First-principles data

HSE06 predicts that As substituting for S (4-fold site) in Sc2MnS4 (C2/m) (1 in 16) (remark: doubtful: it includes the strain energy of another functional's geometry) has a substitution energy of 3.25 eV. HSE06+D3(BJ) predicts that a Sb substitutional on Se (SbSe) (next to 3 Hf) in TiHf<sub>3</sub>Se<sub>6</sub>Te<sub>2</sub> (P2/m) (1/24 substitution) has a substitution energy of 2.60 eV. r²SCAN+D3(BJ)-ATM gives a P substitutional on Bi (PBi) (site 1 of 2) in Sc<sub>4</sub>AsSbBi<sub>2</sub> (P2/m) (1/8 substitution) (remark: doubtful: it includes the strain energy of another functional's geometry) a substitution energy of -0.93 eV. PBEsol predicts that a Si substitutional on P (SiP) (site 4 of 8) in TlP<sub>5</sub> (Pmc2<sub>1</sub>) (1/20 substitution) has a substitution energy of 0.99 eV.